DFT results

r²SCAN gives a (010)-oriented orthorhombic C5Ta2Ti3 surface (Immm, no. 71) (6.5 Å slab) a surface energy of 1.8 J/m2.
HSE gives a (100)-oriented tetragonal MnO6Sr2Te surface (I4/m, no. 87) (11.2 Å slab) (remark: not the ground state) a calculated E_g of 1.8 eV.
LDA gives the (010) surface of Li3AlGa2O6 (Cm) (9.2 Å film) an electron affinity χ of 4.4 eV.
HSE predicts that Sc10Ge3Te3 (P-62m) has an electronic DOS in a window of about ±0.4 eV centered on the Fermi energy of 0.592 states/eV per atom.
vdW-DF-cx gives germanium substituting for silicon (GeSi) in orthorhombic PPd4Si (Fddd, no. 70) (1 of 4 replaced) (remark: doubtful: it includes the strain energy of another functional's geometry) a ΔE_sub of 0.6 eV.
PET-MAD-S 1.6 (machine-learned potential) gives a (10-10)-oriented rhombohedral Pt2RhSc4Zn surface (R-3m, no. 166) (6.6 Å slab) a surface energy of 1.6 J/m2.
optB88-vdW predicts that yttrium substituting for hafnium (YHf) in monoclinic ordered Hf0.5Ti0.5Te2 (P2/m, no. 10) (1 of 4 replaced) has an electronic DOS in a window of about ±0.4 eV centered on the Fermi energy of 0.356 states/eV per atom.
GGA-PBEsol predicts that a (010)-oriented orthorhombic AlCuNi surface (Cmcm, no. 63) (11.7 Å slab) has a surface energy of 2.2 J/m2.
r²SCAN gives hexagonal hafnium lead carbide (Hf2PbC) (P63/mmc, no. 194) an electronic DOS in a window of about ±0.4 eV centered on the Fermi energy of 0.361 states/eV per atom.
rev-vdW-DF2 predicts that a 2D slab of hexagonal titanium diselenide (TiSe2) (P63/mmc, no. 194) (3-layer slab) has a work function Φ of 5.6 eV.
GGA-PBEsol gives the (10-10) surface of CsH (P63/mmc) (18.6 Å film) an ionisation energy of 2.0 eV.
r²SCAN predicts that a neutral arsenic vacancy (VAs) (site 2 of 4) in tetragonal As7Ga2In5 (I-4m2, no. 119) (cell size N_atoms = 28) has a mean outward relaxation of the nearest neighbours around the defect of -0.140 angstrom and a maximum displacement of a host atom from its unrelaxed position of 0.729 angstrom.
HSE predicts that triclinic CoCu4Pt3 (P-1, no. 2) has a calculated E_g of 0.0 eV.
GGA-PBEsol predicts that K substituting for Rb in monoclinic RbBeCl3 (C2/m, #12) (1 of 6 replaced) has a ΔE_sub of 0.1 eV.
BEEF-vdW gives a (110)-oriented monoclinic AsGeW surface (C2/m, no. 12) (12.1 Å slab) a work function Φ of 5.1 eV.
LDA predicts that MoTiTe4 (P-6m2) has an electronic DOS in a window of about ±0.4 eV centered on the Fermi energy of 0.435 states/eV per atom.